Relaxed structures from a DFT study of a Si dangling bond (backed by three O) near the interface of SiO2 on Si0.75Ge0.25(110) strained to Si

They can include metastable forms and reference structures, such as a clean host or a free molecule. Learned potentials proposed many of the starting structures, and made any amorphous part.

A reaction's end (ClGe24H7O73Si128), relaxed in r2SCAN:
233
Lattice="10.8886 0 0 0 11.5491 0 -0.1192 0.8476 31.2664" pbc="T T T"
Si 1.514 4.099 0.547
Si 1.494 0.308 0.615
Si 7.944 2.151 0.626
Si 7.966 6.069 0.629
Si 2.888 6.017 0.718
Si 1.512 7.892 0.694
Si 2.75 9.883 0.719
Si 6.657 0.194 0.827
Si 2.9 2.193 0.757
Si 6.69 4.12 0.837
Si 6.709 8.026 0.835
Si 8.101 9.908 0.82
Si 0.009 0.291 2.505
Si 9.502 2.191 2.452
Si 0.024 4.11 2.453
Si 9.502 6.017 2.46
Ge 0.024 7.943 2.579
Si 9.544 9.913 2.646
Si 4.054 6.031 2.738
Si 4.008 9.901 2.703
Si 5.371 0.239 2.765
Si 4.051 2.166 2.775
Ge 5.417 4.102 2.815
Ge 5.408 7.987 2.797
Si 1.245 0.261 4.54
Si 8.173 2.182 4.465
Si 1.293 4.147 4.486
Si 8.209 6.033 4.491
Si 6.793 0.283 4.612
Ge 2.623 2.187 4.638
Si 2.675 6.035 4.612
Si 1.308 7.934 4.615
Ge 2.652 9.894 4.637
Ge 8.189 9.896 4.619
Si 6.869 4.115 4.662
Si 6.834 7.936 4.674
Si 10.859 0.236 6.509
Ge 9.475 2.16 6.479
Ge -0.012 4.14 6.491
Si 4.086 6.032 6.512
Si 9.504 6.077 6.462
Si 5.461 0.25 6.554
Ge 4.08 2.199 6.588
Si 5.476 4.134 6.555
Si -0.02 7.97 6.553
Si 5.438 7.962 6.57
Si 4.087 9.89 6.562
Si 9.519 9.881 6.59
Ge 8.127 6.053 8.418
Ge 1.35 0.259 8.469
Si 6.793 0.258 8.484
Si 2.705 2.213 8.529
Si 8.128 2.182 8.462
Si 1.338 4.099 8.477
Si 6.777 4.094 8.493
Ge 2.721 6.041 8.479
Si 1.342 7.987 8.479
Si 6.752 7.997 8.523
Si 2.742 9.866 8.499
Si 8.148 9.89 8.502
Si 9.49 2.181 10.387
Si -0.011 4.079 10.404
Si 4.078 6.078 10.436
Ge 9.544 6.055 10.394
Si 0.018 8.011 10.431
Si 9.514 9.892 10.417
Si -0.034 11.813 10.432
Ge 5.408 11.808 10.439
Si 4.014 2.195 10.464
Ge 5.419 4.117 10.459
Si 5.432 7.979 10.477
Si 4.038 9.855 10.466
Si 8.133 2.188 12.313
Si 1.319 4.097 12.346
Si 2.678 2.182 12.392
Si 6.782 4.09 12.415
Ge 8.135 6.048 12.38
Ge 2.677 6.058 12.358
Si 1.308 8.013 12.407
Si 6.744 7.986 12.435
Si 2.707 9.893 12.412
Ge 8.163 9.892 12.39
Si 1.344 11.799 12.352
Si 6.777 11.828 12.395
Ge 9.522 2.214 14.24
Si 4.056 2.169 14.301
Si 5.424 4.07 14.336
Si 0.008 4.151 14.29
Ge 4.096 6.062 14.342
Si 9.527 6.061 14.304
Ge 0.012 11.776 14.338
Si 5.415 11.82 14.313
Si -0.028 7.975 14.355
Si 5.422 8.027 14.393
Si 4.029 9.914 14.383
Si 9.482 9.859 14.381
Si 1.457 4.1 16.148
Ge 8.072 6.053 16.191
Si 6.752 11.824 16.241
Si 2.775 2.169 16.257
Ge 8.197 2.188 16.252
Si 6.74 4.086 16.274
Si 2.731 6.034 16.286
Si 8.066 9.899 16.265
Si 1.352 11.848 16.32
Ge 1.303 7.97 16.366
Si 6.676 8.011 16.393
Si 2.706 9.922 16.37
Si 9.512 5.94 18.044
Si 0.178 4.19 18.055
Si 4.108 2.183 18.211
Si 9.661 2.318 18.154
Si 4.035 5.979 18.237
Si 9.397 9.969 18.173
Si -0.046 11.805 18.231
Si 5.449 11.804 18.195
Si 5.45 4.104 18.254
Si 10.659 7.973 18.253
Si 5.273 7.953 18.381
Si 3.997 9.984 18.371
O 8.584 5.504 19.342
H 3.184 2.161 19.387
O 8.612 2.741 19.357
O 1.025 4.327 19.478
O 6.436 11.757 19.514
O 6.386 4.098 19.624
O 3.116 5.935 19.604
O 8.535 10.139 19.577
O 0.835 11.563 19.6
O 6.09 7.731 19.817
O 3.131 10.302 19.751
Si 7.974 4.119 19.928
Si 1.895 5.3 20.444
Si 0.289 7.913 20.531
Si 7.429 10.911 20.462
Si 1.763 10.649 20.562
O 1.009 6.529 21.014
O 1.107 9.238 20.992
H 9.857 7.971 21.181
Si 6.084 8.265 21.34
O 6.653 9.781 21.325
O 8.359 4.111 21.475
O 8.074 11.979 21.491
O 2.439 4.429 21.681
O 1.915 11.493 21.92
O 4.594 8.323 21.991
O 6.929 7.28 22.328
O 4.912 3.979 22.553
O 3.116 2.048 22.689
Si 3.328 3.653 22.762
Si 8.731 4.695 22.914
O 9.166 6.26 22.945
Si 7.739 0.923 22.992
Si 1.98 0.986 23.147
O 6.618 2.08 23.051
O 0.678 1.872 23.502
O 9.972 3.897 23.536
Si 8.075 7.328 23.491
Si 6.074 3.504 23.587
Si 4.426 8.426 23.602
O 9.057 1.433 23.729
O 7.341 4.497 23.741
O 8.406 8.906 23.692
O 7.194 11.23 23.827
O 3.157 9.328 23.99
Si 10.224 2.433 24.166
O 4.144 6.936 24.203
O 5.797 9.044 24.221
O 2.932 4.091 24.281
Si 7.231 9.766 24.443
O 2.24 11.702 24.506
H 0.363 8.844 24.919
O 7.84 6.865 25.049
O 0.671 9.75 24.963
Si 2.227 10.168 25.02
O 5.379 3.46 25.063
Cl 4.728 12.16 25.055
H 5.881 1.026 25.423
Si 3.894 3.885 25.577
Si 3.62 6.769 25.731
O 10.173 2.585 25.788
O 2.01 7.009 25.806
O 7.528 9.893 26.028
O 10.306 7.169 26.143
O 3.988 5.317 26.328
Si 8.817 6.5 26.291
O 9.072 4.906 26.353
O 2.836 10.04 26.532
O 3.247 2.794 26.56
O 4.38 7.912 26.569
H 6.879 12.205 26.842
Si 0.838 7.023 26.92
Si 9.483 3.465 26.963
Si 6.794 10.783 27.175
Si 4.033 9.297 27.332
O 5.294 10.278 27.383
O 8.145 2.805 27.611
O 8.131 7.065 27.637
O 1.374 1.313 27.794
O 0.936 5.71 27.828
O 1.092 8.255 27.917
Si 2.648 2.294 27.962
O 10.472 3.601 28.24
O 7.518 10.627 28.608
O 9.873 11.946 28.564
O 3.754 1.482 28.828
O 2.165 3.602 28.794
Si 0.803 4.47 28.837
O 9.775 9.343 28.756
O 7.382 4.959 28.908
O 3.786 8.831 28.873
Si 7.464 3.361 28.978
Si 7.419 6.559 28.99
Si 0.554 12.096 28.956
O 5.943 2.837 29.061
O 5.909 7.146 29.079
Si 0.456 9.145 29.082
O 1.171 10.601 29.121
Si 9.007 10.703 29.168
Si 4.818 2.053 29.904
Si 4.749 7.971 29.861
O 8.32 2.92 30.296
O 8.312 6.981 30.289
O 0.659 1.303 30.389
O 0.557 4.929 30.369
O 0.58 8.483 30.544
O 3.803 6.945 30.687
O 5.548 0.889 30.758
H 3.575 10.745 30.845
O 8.984 10.838 30.774
O 4.017 3.027 30.917
O 5.5 8.995 30.864
H 5.595 5.013 30.987

A reaction's end (ClGe24H7O73Si128), relaxed in r2SCAN:
233
Lattice="10.8886 0 0 0 11.5491 0 -0.1192 0.8476 31.2664" pbc="T T T"
Si 1.494 4.079 0.567
Si 7.959 6.09 0.632
Si 1.478 7.894 0.621
Si 1.53 0.326 0.662
Si 7.943 2.151 0.661
Si 2.842 6.007 0.733
Si 2.742 9.875 0.715
Si 2.914 2.212 0.81
Si 6.698 4.13 0.841
Si 6.679 8.028 0.837
Si 8.051 9.927 0.806
Si 6.623 0.217 0.855
Si 0.002 0.29 2.516
Si 9.494 2.189 2.479
Si 0.003 4.111 2.464
Si 9.491 6.025 2.462
Ge 0.018 7.948 2.545
Si 9.528 9.914 2.618
Si 3.988 9.902 2.709
Si 5.347 0.244 2.79
Si 4.063 2.189 2.813
Ge 5.415 4.131 2.817
Si 4.02 6.044 2.75
Ge 5.386 7.992 2.802
Si 8.157 2.186 4.479
Si 1.278 4.154 4.494
Si 8.203 6.043 4.496
Si 1.235 0.264 4.55
Si 6.784 0.281 4.623
Si 2.657 6.041 4.628
Si 1.291 7.94 4.6
Ge 2.638 9.896 4.644
Ge 8.184 9.896 4.606
Ge 2.609 2.196 4.653
Si 6.862 4.129 4.667
Si 6.823 7.941 4.674
Si 10.848 0.241 6.516
Ge 9.463 2.164 6.489
Ge -0.025 4.144 6.498
Si 4.076 6.038 6.519
Si 9.496 6.085 6.468
Si 10.861 7.976 6.546
Si 5.452 0.251 6.562
Ge 4.072 2.203 6.596
Si 5.466 4.14 6.559
Si 5.43 7.966 6.572
Si 4.077 9.892 6.568
Si 9.51 9.885 6.584
Ge 8.12 6.057 8.423
Ge 1.343 0.263 8.476
Si 6.785 0.26 8.491
Si 2.699 2.216 8.536
Si 8.12 2.184 8.472
Si 1.332 4.102 8.481
Si 6.77 4.097 8.496
Ge 2.713 6.045 8.483
Si 1.335 7.991 8.475
Si 6.745 8.001 8.525
Si 2.735 9.869 8.505
Si 8.142 9.893 8.499
Si 9.485 2.182 10.394
Si -0.016 4.081 10.408
Si 4.074 6.08 10.436
Ge 9.54 6.057 10.397
Si 0.014 8.014 10.429
Si 9.511 9.895 10.414
Si -0.037 11.815 10.441
Ge 5.402 11.81 10.446
Si 4.01 2.197 10.469
Ge 5.414 4.12 10.462
Si 5.427 7.982 10.479
Si 4.032 9.858 10.472
Si 8.131 2.186 12.322
Si 1.315 4.097 12.348
Si 2.676 2.183 12.398
Si 6.782 4.089 12.415
Ge 8.133 6.049 12.383
Ge 2.673 6.06 12.355
Si 1.304 8.015 12.405
Si 6.744 7.989 12.433
Si 2.703 9.895 12.42
Ge 8.161 9.895 12.386
Si 1.341 11.801 12.362
Si 6.774 11.829 12.4
Si 4.056 2.167 14.305
Ge 9.517 2.211 14.252
Si 0.005 4.147 14.292
Si 5.425 4.068 14.334
Ge 4.101 6.062 14.329
Si 9.527 6.06 14.306
Si 5.416 11.82 14.32
Si -0.03 7.976 14.353
Si 5.424 8.031 14.39
Si 4.029 9.916 14.39
Si 9.485 9.863 14.374
Ge 0.016 11.777 14.354
Si 1.458 4.095 16.144
Ge 8.071 6.052 16.193
Si 2.779 2.165 16.264
Ge 8.194 2.185 16.268
Si 6.736 4.087 16.273
Si 2.731 6.03 16.261
Si 8.078 9.906 16.259
Si 1.356 11.845 16.343
Si 6.747 11.82 16.254
Ge 1.31 7.968 16.359
Si 6.689 8.018 16.384
Si 2.713 9.919 16.383
Si 9.514 5.939 18.042
Si 0.18 4.189 18.05
Si 4.109 2.18 18.22
Si 9.663 2.318 18.17
Si 5.441 4.109 18.248
Si 4.033 5.992 18.202
Si 10.667 7.97 18.242
Si 9.416 9.967 18.164
Si 5.445 11.794 18.215
Si -0.029 11.808 18.27
Si 5.293 7.945 18.364
Si 3.996 9.968 18.395
O 8.598 5.506 19.35
H 3.182 2.164 19.392
O 8.617 2.748 19.372
O 1.036 4.335 19.468
O 3.081 6.01 19.546
O 6.442 11.739 19.527
O 6.386 4.111 19.61
O 8.535 10.104 19.556
O 0.847 11.575 19.651
O 6.123 7.675 19.785
O 3.114 10.255 19.776
Si 7.97 4.128 19.931
Si 1.9 5.335 20.409
Si 0.264 7.909 20.524
Si 7.438 10.871 20.455
Si 1.761 10.631 20.602
O 0.994 6.532 21.009
O 1.056 9.238 21.028
H 9.824 7.942 21.165
Si 6.141 8.194 21.312
O 6.662 9.726 21.296
O 8.312 4.124 21.484
O 8.106 11.914 21.492
O 2.511 4.491 21.628
O 4.664 8.206 21.994
O 1.945 11.425 21.992
O 7.032 7.224 22.275
O 4.965 3.967 22.523
O 3.107 2.08 22.553
Si 3.37 3.671 22.691
Si 8.762 4.603 22.938
Si 7.723 0.84 22.992
O 6.604 1.998 23.005
O 9.216 6.162 23.022
Si 2.104 0.973 23.17
O 10.016 3.736 23.443
Si 8.126 7.271 23.488
Si 6.098 3.423 23.565
Si 4.494 8.323 23.601
O 0.729 1.677 23.66
O 8.472 8.858 23.678
O 7.087 11.132 23.744
O 9.05 1.313 23.752
O 7.394 4.367 23.796
O 3.31 9.331 23.98
Si 10.234 2.31 24.181
O 2.925 4.044 24.213
O 4.102 6.859 24.192
O 5.876 8.884 24.248
H 0.582 9.457 24.264
Si 7.268 9.701 24.41
O 2.716 11.792 24.484
O 5.338 3.337 24.999
O 7.798 6.839 25.034
Si 2.525 10.277 25.031
O 0.966 9.834 25.059
Si 3.874 3.797 25.512
Si 3.54 6.665 25.706
O 10.136 2.574 25.783
O 1.94 6.919 25.778
H 10.157 11.052 25.892
O 7.581 9.909 25.983
O 10.235 7.176 26.134
H 9.788 11.636 26.161
Cl 6.032 0.901 26.334
O 9.033 4.895 26.341
O 3.939 5.214 26.286
Si 8.769 6.489 26.288
O 3.26 2.669 26.469
O 3.092 10.125 26.549
O 4.287 7.775 26.586
Si 0.775 7.095 26.887
Si 9.477 3.469 26.962
Si 6.728 10.721 27.09
Si 4.073 9.148 27.391
O 8.07 7.064 27.626
O 5.494 9.848 27.568
O 8.174 2.801 27.662
O 1.395 1.364 27.801
O 1.038 8.402 27.793
Si 2.673 2.337 27.925
O 0.864 5.873 27.93
O 10.517 3.646 28.19
O 7.572 11.017 28.416
O 2.216 3.717 28.649
O 9.919 12.117 28.649
O 9.734 9.499 28.697
O 3.76 1.555 28.837
Si 0.824 4.533 28.806
O 3.702 8.704 28.91
Si 7.5 3.359 29.025
O 7.472 4.959 28.965
Si 7.414 6.557 29.006
Si 0.414 9.232 29.015
Si 0.604 12.178 28.995
O 5.96 2.899 29.123
O 5.879 7.071 29.11
O 1.171 10.664 29.126
Si 8.993 10.876 29.116
Si 4.813 2.11 29.927
Si 4.724 7.898 29.895
O 8.344 2.895 30.343
O 8.3 7.042 30.29
O 0.756 1.383 30.419
O 0.582 4.869 30.373
O 0.545 8.519 30.461
O 8.864 10.894 30.72
O 5.513 0.931 30.785
O 3.813 6.871 30.751
H 3.578 10.762 30.85
O 3.994 3.079 30.933
O 5.476 8.964 30.854
H 5.608 5.001 30.991

A reaction's end (ClGe24H7O73Si128), relaxed in r2SCAN:
233
Lattice="10.8886 0 0 0 11.5491 0 -0.1192 0.8476 31.2664" pbc="T T T"
Si 7.919 2.173 0.642
Si 1.491 4.11 0.566
Si 7.948 6.095 0.621
Si 1.489 0.346 0.658
Si 2.845 6.052 0.678
Si 1.452 7.918 0.652
Si 2.713 9.9 0.714
Si 2.895 2.227 0.795
Si 6.671 4.149 0.837
Si 6.675 8.043 0.832
Si 8.029 9.946 0.837
Si 6.605 0.236 0.867
Si 10.876 0.315 2.526
Si 9.481 2.215 2.463
Si 0.002 4.135 2.469
Si 9.477 6.04 2.46
Ge 0 7.964 2.57
Si 9.521 9.935 2.632
Si 4.01 6.057 2.714
Si 3.975 9.918 2.701
Si 5.328 0.265 2.798
Si 4.036 2.201 2.807
Ge 5.395 4.14 2.816
Ge 5.375 8.003 2.793
Si 8.148 2.205 4.472
Si 1.267 4.172 4.5
Si 8.19 6.056 4.495
Si 1.225 0.281 4.556
Si 6.773 0.3 4.625
Si 2.652 6.056 4.607
Si 1.284 7.954 4.611
Ge 2.629 9.911 4.641
Ge 8.171 9.913 4.613
Ge 2.596 2.213 4.657
Si 6.847 4.142 4.664
Si 6.81 7.955 4.668
Si 10.838 0.254 6.52
Ge 9.454 2.178 6.486
Ge 10.854 4.16 6.504
Si 4.068 6.051 6.506
Si 9.485 6.098 6.469
Si 5.445 0.266 6.565
Ge 4.064 2.217 6.598
Si 5.458 4.154 6.559
Si 5.421 7.979 6.569
Si 10.852 7.988 6.554
Si 4.069 9.906 6.565
Si 9.5 9.897 6.588
Ge 8.113 6.069 8.427
Ge 1.336 0.274 8.477
Si 6.78 0.272 8.494
Si 2.693 2.227 8.538
Si 8.114 2.196 8.472
Si 1.325 4.113 8.485
Si 6.764 4.109 8.497
Ge 2.708 6.056 8.477
Si 1.329 8.001 8.48
Si 6.738 8.011 8.522
Si 2.728 9.88 8.505
Si 8.135 9.904 8.503
Si 9.48 2.192 10.396
Si -0.02 4.09 10.414
Si 4.068 6.088 10.433
Ge 9.536 6.066 10.401
Si 0.01 8.023 10.436
Si 9.506 9.904 10.417
Ge 5.398 11.819 10.45
Si 10.847 11.825 10.442
Si 4.005 2.206 10.471
Ge 5.41 4.129 10.465
Si 5.421 7.99 10.475
Si 4.028 9.867 10.472
Si 8.129 2.194 12.327
Si 2.675 2.191 12.401
Si 1.312 4.103 12.355
Si 6.779 4.096 12.418
Ge 2.67 6.065 12.357
Ge 8.132 6.055 12.39
Si 1.302 8.021 12.412
Si 6.741 7.994 12.427
Si 2.701 9.902 12.421
Ge 8.158 9.901 12.39
Si 1.339 11.809 12.362
Si 6.772 11.836 12.404
Si 4.055 2.174 14.31
Ge 9.518 2.216 14.26
Si 5.426 4.074 14.339
Si 0.006 4.152 14.303
Ge 4.096 6.065 14.335
Si 9.528 6.063 14.315
Si 5.416 11.826 14.325
Si -0.03 7.981 14.362
Si 5.421 8.032 14.38
Si 4.029 9.92 14.39
Si 9.484 9.867 14.379
Ge 0.016 11.781 14.353
Si 1.458 4.1 16.159
Ge 8.082 6.053 16.209
Si 2.779 2.169 16.269
Ge 8.2 2.189 16.28
Si 6.742 4.089 16.277
Si 2.734 6.033 16.276
Si 8.072 9.907 16.262
Si 1.359 11.846 16.338
Si 6.747 11.825 16.26
Ge 1.312 7.971 16.369
Si 6.69 8.015 16.364
Si 2.719 9.92 16.386
Si 0.193 4.192 18.078
Si 9.523 5.94 18.07
Si 4.111 2.179 18.224
Si 9.67 2.321 18.187
Si 4.043 5.987 18.216
Si 9.408 9.968 18.167
Si 5.448 11.795 18.223
Si 5.449 4.104 18.25
Si 5.314 7.938 18.345
Si 10.673 7.979 18.259
Si -0.034 11.803 18.255
Si 4.009 9.958 18.395
H 3.185 2.168 19.398
O 8.633 2.744 19.399
O 8.612 5.497 19.376
O 1.053 4.334 19.495
O 6.452 11.753 19.53
O 6.393 4.103 19.61
O 3.111 5.985 19.573
O 8.544 10.119 19.569
O 0.844 11.542 19.627
O 6.216 7.675 19.721
O 3.112 10.225 19.772
Si 7.973 4.121 19.954
Si 1.922 5.329 20.441
Si 0.282 7.912 20.54
Si 7.432 10.872 20.463
Si 1.766 10.628 20.592
O 1.022 6.542 21.02
O 1.068 9.242 21.078
H 9.842 7.937 21.18
Si 6.218 8.157 21.261
O 6.642 9.721 21.279
O 8.282 4.116 21.513
O 8.082 11.89 21.532
O 2.514 4.495 21.678
O 4.745 8.061 21.938
O 1.955 11.466 21.951
O 7.174 7.228 22.192
O 3.111 2.092 22.625
O 4.966 3.98 22.594
Si 3.37 3.686 22.757
Si 7.69 0.821 23.027
O 6.558 1.966 23.027
Si 8.75 4.598 22.963
O 9.259 6.14 23.029
Si 2.066 0.984 23.163
O 10.011 3.747 23.468
Si 8.203 7.294 23.464
Si 4.6 8.287 23.537
H 0.956 9.237 23.538
O 0.692 1.71 23.604
Si 6.093 3.391 23.618
O 8.562 8.878 23.668
O 9.001 1.354 23.767
O 7.393 4.337 23.837
O 3.609 9.499 23.836
O 7.083 11.122 23.828
Si 10.214 2.315 24.184
O 4.069 6.902 24.196
O 6.025 8.738 24.153
O 2.947 4.068 24.282
Si 7.329 9.658 24.424
O 1.112 9.424 24.468
O 2.57 11.743 24.482
Si 2.514 10.159 24.822
O 7.864 6.859 25.013
O 5.345 3.245 25.059
Si 3.91 3.806 25.572
O 10.125 2.564 25.798
Si 3.643 6.709 25.754
Cl 10.356 10.988 25.84
O 2.051 6.931 25.922
O 7.515 9.819 26.018
O 10.3 7.148 26.135
O 9.04 4.898 26.328
O 4.076 5.247 26.299
Si 8.817 6.499 26.275
O 2.842 9.923 26.395
H 6.727 12.222 26.441
O 3.238 2.717 26.542
H 9.842 11.942 26.529
O 4.453 7.856 26.55
Si 0.811 7.086 26.941
Si 9.456 3.478 26.961
Si 6.742 10.868 26.994
Si 4.06 9.267 27.244
O 5.239 10.348 27.195
O 8.134 2.807 27.631
O 8.118 7.057 27.62
O 1.329 1.375 27.844
O 0.997 8.386 27.87
Si 2.622 2.332 27.973
O 0.854 5.851 27.971
O 10.47 3.643 28.213
O 7.456 10.891 28.449
O 9.822 12.092 28.642
O 2.165 3.694 28.73
Si 0.776 4.52 28.849
O 3.826 8.871 28.804
O 9.662 9.467 28.753
O 3.708 1.526 28.867
O 7.377 4.965 28.921
Si 7.446 3.367 28.992
Si 7.413 6.566 28.98
Si 0.513 12.177 29.018
O 5.921 2.853 29.076
O 5.902 7.152 29.076
Si 0.346 9.229 29.062
Si 8.897 10.839 29.133
O 1.088 10.67 29.162
Si 4.74 7.998 29.829
Si 4.787 2.091 29.928
O 8.294 2.924 30.315
O 8.3 7.002 30.282
O 0.642 1.382 30.444
O 0.517 4.869 30.409
O 0.485 8.534 30.516
O 3.759 6.996 30.646
O 8.814 10.925 30.735
O 5.5 0.928 30.795
O 5.485 9.017 30.842
H 3.539 10.769 30.84
O 3.994 3.082 30.935
H 5.574 5.042 30.99

A reaction's end (ClGe24H7O73Si128), relaxed in r2SCAN:
233
Lattice="10.8886 0 0 0 11.5491 0 -0.1192 0.8476 31.2664" pbc="T T T"
Si 1.493 0.347 0.649
Si 1.507 4.13 0.568
Si 7.973 6.137 0.644
Si 7.951 2.197 0.681
Si 2.885 6.049 0.717
Si 1.504 7.92 0.674
Si 2.741 9.916 0.724
Si 2.897 2.233 0.789
Si 6.703 4.177 0.849
Si 8.073 9.956 0.816
Si 6.645 0.25 0.854
Si 6.689 8.072 0.856
Si 0.006 0.325 2.53
Si 9.505 2.228 2.493
Si 0.019 4.149 2.473
Si 9.499 6.058 2.476
Ge 0.026 7.978 2.574
Si 9.54 9.946 2.631
Si 4.042 6.065 2.744
Si 3.993 9.935 2.714
Si 5.355 0.274 2.784
Si 4.051 2.209 2.799
Ge 5.419 4.146 2.822
Ge 5.39 8.022 2.813
Si 8.164 2.213 4.49
Si 1.286 4.18 4.503
Si 8.203 6.066 4.504
Si 1.24 0.292 4.56
Si 6.786 0.31 4.623
Si 2.667 6.066 4.621
Si 1.301 7.965 4.618
Ge 8.186 9.924 4.611
Ge 2.616 2.221 4.656
Si 6.863 4.148 4.674
Si 6.826 7.967 4.681
Ge 2.644 9.924 4.65
Si 10.85 0.261 6.523
Ge 9.467 2.184 6.498
Ge -0.023 4.165 6.504
Si 4.079 6.058 6.517
Si 9.496 6.104 6.475
Si 5.455 0.272 6.564
Ge 4.075 2.224 6.601
Si 5.468 4.16 6.564
Si 5.432 7.987 6.577
Si 10.861 7.996 6.556
Si 4.08 9.914 6.573
Si 9.511 9.906 6.588
Ge 8.12 6.073 8.43
Ge 1.343 0.278 8.48
Si 6.785 0.276 8.495
Si 2.698 2.231 8.538
Si 8.119 2.2 8.477
Si 1.331 4.117 8.486
Si 6.77 4.114 8.5
Ge 2.712 6.061 8.481
Si 1.334 8.006 8.483
Si 6.745 8.016 8.53
Si 2.734 9.884 8.508
Si 8.141 9.909 8.502
Si 9.482 2.193 10.398
Si -0.019 4.092 10.411
Si 4.07 6.091 10.435
Ge 9.537 6.068 10.405
Si 0.01 8.025 10.435
Si 9.507 9.906 10.417
Ge 5.399 11.82 10.448
Si 10.848 11.826 10.441
Si 4.006 2.208 10.471
Ge 5.41 4.131 10.463
Si 5.423 7.992 10.48
Si 4.03 9.868 10.475
Si 8.125 2.193 12.323
Si 2.67 2.189 12.398
Si 1.31 4.103 12.351
Si 6.776 4.096 12.415
Ge 2.667 6.066 12.353
Ge 8.128 6.054 12.391
Si 1.298 8.021 12.411
Si 6.738 7.993 12.434
Si 2.698 9.901 12.42
Ge 8.154 9.9 12.387
Si 1.336 11.807 12.359
Si 6.768 11.835 12.403
Si 4.047 2.168 14.305
Ge 9.511 2.213 14.253
Si -0.003 4.149 14.293
Si 5.414 4.07 14.329
Ge 4.09 6.063 14.329
Si 9.519 6.06 14.317
Ge 0.006 11.778 14.345
Si 5.408 11.822 14.323
Si -0.039 7.977 14.357
Si 5.415 8.03 14.387
Si 4.021 9.916 14.389
Si 9.476 9.863 14.375
Si 1.447 4.091 16.146
Ge 8.061 6.047 16.206
Si 2.768 2.161 16.262
Ge 8.185 2.186 16.266
Si 6.724 4.083 16.265
Si 2.716 6.028 16.259
Si 8.066 9.901 16.258
Si 1.347 11.841 16.329
Si 6.742 11.82 16.255
Ge 1.295 7.964 16.365
Si 6.678 8.013 16.378
Si 2.702 9.913 16.378
Si 0.167 4.182 18.052
Si 9.497 5.926 18.063
Si 4.099 2.168 18.217
Si 9.651 2.31 18.17
Si 5.425 4.098 18.234
Si 4.02 5.982 18.197
Si 9.402 9.957 18.162
Si -0.046 11.798 18.245
Si 5.442 11.786 18.214
Si 10.651 7.958 18.251
Si 5.283 7.933 18.353
Si 3.994 9.961 18.382
H 3.174 2.157 19.391
O 8.613 2.731 19.383
O 8.603 5.481 19.384
O 1.024 4.329 19.468
O 3.077 5.993 19.547
O 6.427 11.721 19.535
O 6.373 4.097 19.591
O 8.531 10.105 19.558
O 0.841 11.562 19.612
O 6.122 7.653 19.767
O 3.117 10.259 19.76
Si 7.95 4.103 19.942
Si 1.893 5.325 20.41
Si 0.264 7.906 20.532
Si 7.426 10.855 20.462
Si 1.756 10.632 20.573
O 0.995 6.527 21.012
O 1.067 9.235 21.002
H 9.831 7.942 21.186
Si 6.124 8.165 21.297
O 6.657 9.693 21.289
O 8.232 4.075 21.507
O 8.082 11.897 21.507
O 2.497 4.469 21.625
O 1.935 11.461 21.936
O 4.636 8.187 21.954
O 6.988 7.178 22.272
O 4.944 3.949 22.548
O 3.088 2.079 22.622
Si 3.345 3.673 22.715
Si 7.7 0.809 23.013
O 6.589 1.975 23.034
Si 8.701 4.557 22.954
O 9.18 6.112 22.997
Si 2.057 0.956 23.159
O 9.95 3.69 23.462
Si 8.108 7.236 23.462
Si 6.056 3.386 23.599
Si 4.449 8.308 23.559
O 8.437 8.826 23.612
O 0.694 1.675 23.653
O 7.042 11.097 23.738
O 9.027 1.249 23.794
O 7.345 4.344 23.842
O 3.207 9.252 23.922
Si 10.198 2.272 24.203
O 2.899 4.101 24.222
O 4.116 6.842 24.179
O 5.824 8.882 24.212
Si 7.242 9.654 24.369
O 2.627 11.713 24.452
O 0.776 9.968 24.829
H 0.363 9.102 24.853
Si 2.372 10.189 24.946
O 5.267 3.267 25.021
O 7.847 6.843 25.037
Si 3.832 3.828 25.526
Si 3.607 6.691 25.712
O 10.12 2.543 25.808
O 2.007 6.979 25.813
O 7.615 9.804 25.941
O 10.307 7.22 26.132
H 3.908 12.248 26.115
Cl 6.695 1.036 26.338
O 9.139 4.93 26.34
O 3.993 5.241 26.293
Si 8.835 6.517 26.284
O 3.105 2.8 26.509
O 2.887 9.929 26.468
O 4.4 7.786 26.576
H 4.167 12.024 26.762
Si 0.833 7.074 26.92
Si 9.517 3.49 26.976
Si 6.821 10.707 27.023
Si 4.069 9.194 27.286
O 5.361 10.128 27.254
O 8.146 7.084 27.63
O 8.197 2.914 27.704
O 1.385 1.358 27.856
O 0.915 5.809 27.895
O 1.08 8.343 27.875
Si 2.645 2.355 27.978
O 10.553 3.624 28.212
O 7.531 10.729 28.461
O 9.876 12.014 28.573
O 9.761 9.407 28.738
O 3.794 1.594 28.831
O 2.21 3.689 28.798
O 3.812 8.832 28.849
Si 0.83 4.527 28.852
O 7.464 5.036 29.02
Si 7.46 6.632 29.017
Si 0.547 12.147 29
O 5.982 2.953 29.144
Si 7.515 3.439 29.064
O 5.938 7.187 29.094
Si 0.441 9.197 29.069
Si 8.982 10.77 29.121
O 1.158 10.649 29.151
Si 4.839 2.145 29.933
Si 4.762 7.994 29.869
O 8.336 7.109 30.309
O 0.636 1.345 30.435
O 8.368 2.959 30.368
O 0.552 4.942 30.392
O 0.571 8.51 30.522
O 3.811 6.971 30.692
O 8.882 10.884 30.722
O 5.549 0.958 30.773
O 5.49 9.033 30.872
H 3.571 10.796 30.854
O 4.017 3.091 30.955
H 5.603 5.053 31.006
